Simulation summary

Compound, Space group, System, Functional, Remark, Surface energy [J/m²]
beta-NiS(02-21) surface, -, -, r2SCAN meta-GGA, -, 0.65
SnWO4, P21/c, (201) surface, r2SCAN meta-GGA, -, 0.25
Cu3O2(O2), "P2_1/c, monoclinic", (11-1) face, r2SCAN+U+rVV10, -, 1.19
MgCdS2(320) surface, "Pna2_1, orthorhombic", -, r2SCAN+rVV10, -, 0.65
NaBa5GeBiO2(031) surface, "Pnnm, orthorhombic", -, r2SCAN meta-GGA, -, 0.57
MgSb2O6(0001) surface, "P-31m, trigonal", -, r2SCAN meta-GGA, -, 0.76
LiTb4Ni, Cmc21, (041) surface, r2SCAN meta-GGA, -, 0.93
Mn2Ni4InGa, P4/mmm, (112) surface, r2SCAN meta-GGA, -, 1.57
ScHfN2(0001) surface, "P-3m1, trigonal", -, r2SCAN meta-GGA, -, 2.19
Rb4Ir4Pt4Ge3SiAs4, P4mm, (001) surface, r2SCAN meta-GGA, -, 0.33
Ca2La2CuSb4S12, P1, (100) surface, r2SCAN meta-GGA, -, 0.39
orthorhombic YTiO3(001) surface, -, -, r2SCAN meta-GGA, may be polar, 1.60
VMo2B4(150) surface, "Immm, orthorhombic", -, r2SCAN meta-GGA, -, 2.50
Li2Ag8Pb5Mg5S20(120) surface, "I-4, tetragonal", -, r2SCAN+rVV10, -, 0.52
Hf3TiGe7TcF32, Cm, (100) surface, r2SCAN+rVV10, may be polar, 0.16
Hf2GaAl, I41md, (114) surface, r2SCAN meta-GGA, -, 1.99
TaNi2Ru(001) surface, "P4/mmm, tetragonal", -, r2SCAN meta-GGA, -, 2.84
SrLa5W2O12Cl5, P-1, (100) surface, r2SCAN+rVV10, -, 0.59
CeGeAsO6, P312, (10-11) surface, r2SCAN meta-GGA, may be polar, 1.09
PdPtZnPb(010) surface, "Cmcm, orthorhombic", -, r2SCAN meta-GGA, -, 0.52
Ti6AlSnO(011) surface, "Pmn2_1, orthorhombic", -, r2SCAN meta-GGA, -, 1.86
GaAsO4(112) surface, "Cmcm, orthorhombic", -, r2SCAN meta-GGA, -, 0.53
Mg5TeSe3S(11-20) surface, "R3m, rhombohedral", -, r2SCAN+rVV10, -, 0.82
Ca2BiVO6(221) surface, "Cmc2_1, orthorhombic", -, r2SCAN meta-GGA, -, 0.75